Relaxed structures from a DFT study of the C vacancy at the Lomer edge dislocation in C (Fd-3m)

They can include metastable forms and reference structures, such as a clean host or a free molecule. Learned potentials proposed many of the starting structures, and made any amorphous part.

The defect in the dipole's cell (C559, charge +2), relaxed in r2SCAN:
559
Lattice="12.608 -12.6352 -1.2587 12.6073 12.6352 1.2585 0 0 10.0687" pbc="T T T"
C 12.607 -11.273 -0.001
C 13.981 -10.378 -0.001
C 11.47 -10.334 -0.001
C 12.909 -7.663 0
C 15.447 -7.685 0
C 7.972 -7.572 0.001
C 10.435 -7.631 0
C 11.688 -6.755 0
C 14.192 -6.766 0
C 16.755 -6.778 0
C 9.222 -6.742 0
C 5.481 -4.231 0
C 7.963 -4.231 0
C 10.4 -4.13 0
C 12.87 -4.059 0.005
C 15.416 -4.024 0.003
C 18.027 -3.97 0.002
C 20.662 -3.984 -0.005
C 6.722 -3.433 0
C 4.31 -3.304 0
C 9.135 -3.303 0
C 11.56 -3.185 0.001
C 14.074 -3.131 0.004
C 16.654 -3.08 0.002
C 22.022 -3.093 -0.003
C 19.351 -3.011 -0.008
C 5.922 -0.847 0
C 7.52 -0.848 -0.001
C 0.983 -0.472 -0.001
C 3.496 -0.545 -0.001
C 9.945 -0.544 -0.001
C 12.456 -0.467 -0.002
C 14.986 -0.412 -0.005
C 23.665 -0.425 -0.001
C 17.615 -0.313 0.009
C 21.057 -0.317 -0.004
C 15.839 1.53 1.14
C 14.56 2.313 1.25
C 12.469 -12.159 1.258
C 14.065 -9.483 1.258
C 11.558 -9.443 1.258
C 12.868 -8.56 1.258
C 15.413 -8.598 1.258
C 10.399 -8.501 1.258
C 6.721 -5.902 1.258
C 9.222 -5.894 1.258
C 11.688 -5.871 1.259
C 14.192 -5.857 1.259
C 19.335 -5.85 1.258
C 16.756 -5.85 1.259
C 5.469 -5.067 1.258
C 7.975 -5.067 1.258
C 10.436 -5.001 1.258
C 12.912 -4.959 1.259
C 15.449 -4.939 1.259
C 18.042 -4.904 1.258
C 6.722 -2.625 1.258
C 4.377 -2.437 1.258
C 9.068 -2.437 1.258
C 11.468 -2.292 1.259
C 13.982 -2.225 1.271
C 16.594 -2.178 1.269
C 22.096 -2.191 1.257
C 19.431 -2.13 1.253
C 5.637 -1.674 1.258
C 7.808 -1.674 1.258
C 3.315 -1.432 1.258
C 10.13 -1.431 1.258
C 12.606 -1.349 1.26
C 23.527 -1.31 1.257
C 15.164 -1.246 1.274
C 17.787 -1.204 1.258
C 20.897 -1.203 1.254
C 5.167 1.19 1.258
C 8.273 1.19 1.258
C 2.534 1.312 1.258
C 10.904 1.314 1.257
C 13.426 1.374 1.251
C 22.738 1.434 1.257
C 18.228 1.639 1.26
C 20.412 1.67 1.255
C 6.72 2.075 1.258
C 3.975 2.187 1.258
C 9.464 2.187 1.258
C 12.062 2.261 1.257
C 16.96 2.397 1.293
C 21.676 2.438 1.258
C 19.315 2.609 1.264
C 5.428 4.907 1.258
C 8.017 4.905 1.258
C 10.605 4.948 1.258
C 13.139 4.975 1.257
C 15.613 5.007 1.258
C 18.071 5.063 1.26
C 6.724 5.847 1.258
C 9.3 5.852 1.257
C 11.86 5.867 1.258
C 14.363 5.879 1.258
C 16.826 5.894 1.258
C 19.327 5.897 1.259
C 15.654 8.504 1.258
C 10.648 8.6 1.257
C 13.189 8.566 1.258
C 14.495 9.446 1.258
C 11.992 9.487 1.257
C 12.607 -11.273 2.517
C 13.981 -10.378 2.517
C 11.47 -10.334 2.517
C 12.909 -7.664 2.517
C 15.447 -7.685 2.517
C 7.972 -7.572 2.515
C 10.435 -7.631 2.517
C 11.688 -6.755 2.516
C 14.192 -6.766 2.517
C 16.755 -6.779 2.517
C 9.222 -6.742 2.516
C 5.481 -4.231 2.517
C 7.963 -4.231 2.517
C 10.399 -4.13 2.517
C 12.869 -4.06 2.517
C 15.417 -4.026 2.517
C 18.031 -3.974 2.516
C 20.672 -3.992 2.517
C 6.722 -3.433 2.517
C 4.311 -3.304 2.517
C 9.135 -3.303 2.517
C 11.559 -3.185 2.517
C 14.071 -3.129 2.517
C 16.655 -3.083 2.517
C 22.026 -3.094 2.517
C 19.362 -3.016 2.517
C 5.922 -0.847 2.517
C 7.521 -0.848 2.517
C 0.984 -0.472 2.517
C 3.496 -0.545 2.517
C 9.95 -0.545 2.517
C 12.466 -0.465 2.517
C 17.958 -0.509 2.516
C 14.963 -0.352 2.518
C 23.667 -0.425 2.516
C 21.064 -0.32 2.517
C 5 0.313 2.517
C 8.442 0.314 2.517
C 2.393 0.427 2.517
C 11.049 0.434 2.517
C 13.598 0.501 2.517
C 22.568 0.548 2.516
C 18.531 0.807 2.516
C 20.165 0.853 2.516
C 6.721 2.999 2.517
C 4.041 3.091 2.517
C 9.399 3.091 2.517
C 11.98 3.155 2.517
C 14.481 3.206 2.517
C 16.902 3.299 2.516
C 21.74 3.303 2.516
C 19.32 3.422 2.516
C 5.409 3.973 2.517
C 8.033 3.972 2.516
C 10.635 4.036 2.516
C 13.177 4.078 2.517
C 15.645 4.134 2.517
C 18.08 4.222 2.516
C 20.565 4.225 2.516
C 16.828 6.742 2.517
C 9.306 6.777 2.516
C 11.864 6.773 2.516
C 14.366 6.762 2.516
C 15.617 7.634 2.516
C 8.027 7.722 2.514
C 10.611 7.688 2.516
C 13.145 7.67 2.516
C 14.586 10.339 2.516
C 12.079 10.381 2.516
C 13.45 11.277 2.516
C 16.959 2.397 3.739
C 12.467 -12.159 3.775
C 14.065 -9.483 3.775
C 11.559 -9.442 3.775
C 12.868 -8.56 3.775
C 15.413 -8.598 3.775
C 10.399 -8.501 3.775
C 6.72 -5.902 3.774
C 9.222 -5.895 3.775
C 11.688 -5.871 3.775
C 14.192 -5.857 3.775
C 19.335 -5.85 3.776
C 16.756 -5.85 3.775
C 5.469 -5.067 3.775
C 7.975 -5.068 3.775
C 10.436 -5.001 3.775
C 12.912 -4.959 3.774
C 15.449 -4.939 3.774
C 18.042 -4.904 3.775
C 6.722 -2.625 3.775
C 4.377 -2.438 3.775
C 9.068 -2.437 3.775
C 11.468 -2.292 3.774
C 13.982 -2.226 3.762
C 16.594 -2.178 3.765
C 22.096 -2.191 3.776
C 19.429 -2.129 3.78
C 5.637 -1.674 3.775
C 7.808 -1.674 3.775
C 3.315 -1.432 3.775
C 10.129 -1.431 3.775
C 12.605 -1.349 3.773
C 23.526 -1.31 3.776
C 15.164 -1.246 3.76
C 17.789 -1.206 3.775
C 20.897 -1.203 3.779
C 5.167 1.19 3.775
C 8.273 1.19 3.775
C 2.534 1.312 3.775
C 10.903 1.314 3.776
C 13.426 1.374 3.782
C 22.738 1.433 3.776
C 18.228 1.639 3.773
C 20.412 1.67 3.778
C 6.72 2.075 3.775
C 3.975 2.187 3.775
C 9.464 2.187 3.776
C 12.062 2.262 3.777
C 14.559 2.313 3.783
C 21.676 2.438 3.775
C 19.315 2.609 3.769
C 5.428 4.906 3.775
C 8.017 4.904 3.775
C 10.605 4.948 3.775
C 13.139 4.975 3.776
C 15.613 5.007 3.775
C 18.071 5.063 3.773
C 6.724 5.847 3.775
C 9.301 5.852 3.775
C 11.86 5.867 3.775
C 14.363 5.88 3.775
C 16.827 5.894 3.774
C 19.327 5.897 3.774
C 15.654 8.504 3.775
C 10.651 8.599 3.775
C 13.19 8.566 3.775
C 14.496 9.446 3.775
C 11.994 9.487 3.775
C 15.839 1.528 3.892
C 12.607 -11.272 5.034
C 13.981 -10.378 5.034
C 11.47 -10.335 5.034
C 12.909 -7.663 5.034
C 15.447 -7.685 5.033
C 7.972 -7.572 5.032
C 10.435 -7.631 5.033
C 11.688 -6.755 5.033
C 14.192 -6.766 5.033
C 16.755 -6.778 5.034
C 9.222 -6.742 5.033
C 5.482 -4.231 5.034
C 7.962 -4.232 5.034
C 10.399 -4.131 5.033
C 12.87 -4.059 5.028
C 15.416 -4.024 5.031
C 18.027 -3.97 5.032
C 20.662 -3.984 5.038
C 6.722 -3.433 5.034
C 4.311 -3.304 5.034
C 9.135 -3.304 5.034
C 11.559 -3.185 5.032
C 14.074 -3.131 5.03
C 16.654 -3.081 5.031
C 22.022 -3.093 5.036
C 19.351 -3.012 5.041
C 5.922 -0.847 5.034
C 7.52 -0.848 5.034
C 0.983 -0.472 5.034
C 3.496 -0.545 5.034
C 9.945 -0.544 5.034
C 12.456 -0.467 5.035
C 14.986 -0.412 5.039
C 23.665 -0.425 5.034
C 17.616 -0.313 5.024
C 21.057 -0.317 5.037
C 4.999 0.313 5.034
C 8.442 0.313 5.034
C 2.393 0.427 5.034
C 11.046 0.429 5.034
C 13.574 0.484 5.036
C 22.561 0.546 5.034
C 16.079 0.554 5.013
C 18.527 0.841 5.035
C 20.131 0.842 5.034
C 6.721 2.999 5.034
C 4.042 3.091 5.034
C 9.399 3.091 5.034
C 11.978 3.156 5.036
C 16.905 3.308 5.045
C 21.74 3.303 5.034
C 19.322 3.424 5.03
C 5.409 3.973 5.034
C 8.033 3.971 5.034
C 10.635 4.036 5.035
C 13.173 4.083 5.037
C 15.645 4.134 5.032
C 18.084 4.224 5.026
C 20.566 4.226 5.03
C 16.828 6.742 5.033
C 9.306 6.777 5.035
C 11.864 6.774 5.034
C 14.366 6.762 5.034
C 15.617 7.634 5.034
C 8.027 7.722 5.037
C 10.611 7.688 5.035
C 13.145 7.67 5.034
C 14.586 10.339 5.034
C 12.079 10.381 5.034
C 13.45 11.277 5.034
C 14.473 3.216 5.053
C 12.467 -12.159 6.292
C 14.065 -9.483 6.292
C 11.559 -9.442 6.292
C 12.868 -8.56 6.292
C 15.413 -8.598 6.292
C 10.399 -8.501 6.292
C 6.719 -5.903 6.292
C 9.222 -5.895 6.292
C 11.688 -5.871 6.291
C 14.192 -5.857 6.291
C 16.755 -5.848 6.292
C 19.333 -5.848 6.293
C 5.469 -5.067 6.292
C 7.975 -5.069 6.292
C 10.436 -5.001 6.292
C 12.912 -4.959 6.291
C 15.449 -4.939 6.292
C 18.039 -4.902 6.292
C 6.722 -2.625 6.292
C 4.377 -2.438 6.292
C 9.067 -2.438 6.292
C 11.466 -2.295 6.292
C 13.978 -2.246 6.292
C 16.583 -2.18 6.291
C 22.085 -2.186 6.293
C 19.346 -2.076 6.293
C 5.636 -1.675 6.292
C 7.807 -1.675 6.292
C 3.315 -1.433 6.293
C 10.128 -1.432 6.292
C 12.601 -1.356 6.292
C 15.137 -1.302 6.292
C 23.524 -1.309 6.293
C 17.771 -1.188 6.289
C 20.89 -1.192 6.294
C 5.167 1.19 6.292
C 8.273 1.19 6.293
C 2.534 1.312 6.293
C 10.904 1.313 6.293
C 13.434 1.369 6.295
C 22.739 1.434 6.292
C 15.904 1.454 6.304
C 18.239 1.672 6.293
C 20.414 1.672 6.293
C 6.72 2.075 6.293
C 3.975 2.187 6.293
C 9.464 2.186 6.293
C 12.064 2.26 6.294
C 14.569 2.31 6.296
C 16.978 2.437 6.291
C 21.675 2.437 6.292
C 19.325 2.621 6.291
C 5.428 4.907 6.292
C 8.017 4.905 6.293
C 10.604 4.948 6.293
C 13.137 4.977 6.295
C 15.613 5.009 6.295
C 18.072 5.064 6.292
C 6.723 5.847 6.293
C 9.3 5.852 6.294
C 11.859 5.868 6.293
C 14.362 5.88 6.292
C 16.828 5.894 6.291
C 19.328 5.896 6.29
C 15.654 8.504 6.292
C 10.648 8.6 6.294
C 13.189 8.566 6.293
C 14.495 9.446 6.292
C 11.992 9.487 6.293
C 12.607 -11.272 7.551
C 13.981 -10.378 7.551
C 11.47 -10.335 7.551
C 12.909 -7.663 7.551
C 15.447 -7.684 7.551
C 7.973 -7.572 7.552
C 10.436 -7.63 7.551
C 11.688 -6.754 7.551
C 14.192 -6.766 7.551
C 16.754 -6.778 7.551
C 9.222 -6.742 7.552
C 5.481 -4.231 7.551
C 7.962 -4.232 7.551
C 10.399 -4.131 7.551
C 12.867 -4.065 7.551
C 15.414 -4.027 7.551
C 18.022 -3.968 7.551
C 20.65 -3.974 7.551
C 6.722 -3.433 7.551
C 4.31 -3.304 7.551
C 9.134 -3.304 7.551
C 11.558 -3.188 7.551
C 14.066 -3.143 7.551
C 16.651 -3.085 7.551
C 22.016 -3.09 7.551
C 19.337 -3 7.551
C 5.922 -0.848 7.551
C 7.52 -0.848 7.551
C 0.982 -0.472 7.551
C 3.495 -0.545 7.551
C 9.945 -0.545 7.551
C 12.458 -0.469 7.551
C 14.991 -0.419 7.551
C 23.664 -0.424 7.551
C 17.604 -0.309 7.551
C 21.056 -0.313 7.551
C 4.999 0.313 7.551
C 8.442 0.312 7.551
C 2.393 0.427 7.551
C 11.047 0.428 7.551
C 13.579 0.48 7.551
C 16.093 0.547 7.551
C 22.56 0.547 7.551
C 18.527 0.846 7.551
C 20.129 0.845 7.551
C 6.721 2.999 7.551
C 4.041 3.092 7.551
C 9.399 3.09 7.551
C 11.98 3.155 7.551
C 14.481 3.203 7.551
C 16.912 3.31 7.551
C 21.741 3.304 7.551
C 19.327 3.43 7.551
C 5.409 3.973 7.551
C 8.032 3.972 7.551
C 10.635 4.036 7.551
C 13.177 4.08 7.551
C 15.648 4.135 7.551
C 18.087 4.229 7.551
C 20.568 4.228 7.551
C 16.829 6.742 7.551
C 9.303 6.78 7.552
C 11.862 6.775 7.551
C 14.366 6.763 7.551
C 15.617 7.634 7.551
C 8.024 7.725 7.554
C 10.609 7.689 7.552
C 13.144 7.67 7.551
C 14.586 10.339 7.551
C 12.077 10.382 7.551
C 13.449 11.277 7.551
C 12.467 -12.159 8.809
C 14.065 -9.483 8.809
C 11.559 -9.442 8.809
C 12.868 -8.56 8.81
C 15.413 -8.597 8.809
C 10.399 -8.501 8.81
C 6.721 -5.902 8.811
C 9.222 -5.894 8.81
C 11.688 -5.871 8.811
C 14.192 -5.857 8.811
C 16.755 -5.848 8.81
C 19.333 -5.848 8.809
C 5.469 -5.067 8.81
C 7.975 -5.068 8.81
C 10.436 -5.001 8.81
C 12.912 -4.959 8.811
C 15.449 -4.939 8.81
C 18.039 -4.902 8.809
C 6.722 -2.625 8.81
C 4.377 -2.438 8.81
C 9.067 -2.438 8.81
C 11.466 -2.295 8.81
C 13.978 -2.246 8.81
C 16.583 -2.179 8.811
C 22.085 -2.186 8.808
C 19.346 -2.076 8.809
C 5.636 -1.675 8.81
C 7.807 -1.675 8.81
C 3.315 -1.433 8.81
C 10.128 -1.432 8.809
C 12.601 -1.355 8.81
C 15.137 -1.302 8.81
C 23.524 -1.309 8.809
C 17.77 -1.188 8.812
C 20.89 -1.192 8.808
C 5.167 1.19 8.809
C 8.273 1.19 8.809
C 2.534 1.312 8.81
C 10.904 1.313 8.809
C 13.434 1.369 8.807
C 22.739 1.434 8.809
C 15.904 1.455 8.798
C 18.239 1.672 8.809
C 20.414 1.672 8.809
C 6.72 2.075 8.81
C 3.975 2.187 8.81
C 9.464 2.186 8.809
C 12.064 2.26 8.809
C 14.569 2.31 8.805
C 16.978 2.437 8.811
C 21.675 2.437 8.81
C 19.325 2.621 8.811
C 5.427 4.907 8.81
C 8.017 4.905 8.81
C 10.604 4.948 8.809
C 13.137 4.977 8.807
C 15.614 5.009 8.807
C 18.072 5.064 8.81
C 6.723 5.848 8.81
C 9.3 5.852 8.81
C 11.859 5.868 8.809
C 14.362 5.88 8.809
C 16.828 5.894 8.81
C 19.328 5.897 8.812
C 15.654 8.504 8.81
C 10.644 8.602 8.81
C 13.188 8.567 8.81
C 14.495 9.446 8.809
C 11.991 9.488 8.81
C 14.473 3.217 10.049
C 4.999 0.313 10.068
C 8.442 0.313 10.068
C 2.393 0.427 10.068
C 11.046 0.429 10.068
C 13.574 0.484 10.066
C 22.561 0.546 10.068
C 16.079 0.555 10.088
C 18.527 0.841 10.066
C 20.131 0.842 10.067
C 6.721 2.999 10.068
C 4.041 3.092 10.068
C 9.399 3.091 10.068
C 11.978 3.155 10.066
C 16.905 3.308 10.057
C 21.74 3.303 10.068
C 19.322 3.424 10.072
C 5.409 3.973 10.068
C 8.032 3.972 10.068
C 10.635 4.036 10.068
C 13.173 4.082 10.065
C 15.645 4.134 10.07
C 18.084 4.224 10.076
C 20.566 4.226 10.071
C 16.828 6.742 10.069
C 9.304 6.78 10.067
C 11.863 6.774 10.068
C 14.365 6.763 10.068
C 15.617 7.634 10.068
C 8.024 7.725 10.065
C 10.609 7.689 10.067
C 13.145 7.67 10.068
C 14.585 10.339 10.068
C 12.077 10.382 10.068
C 13.449 11.277 10.068
